AlMe3 adsorbed on hydroxylated bixbyite Y2O3(111), with 3.1 bridging OH per nm², coverage 0.52 per nm², intact
functional: r²SCAN+rVV10
shortest bond from adsorbate C to surface Y: 2.84 Å
shortest bond from adsorbate Al to surface O: 1.80 Å
largest change in Al-C bond length on adsorption: 0.101 Å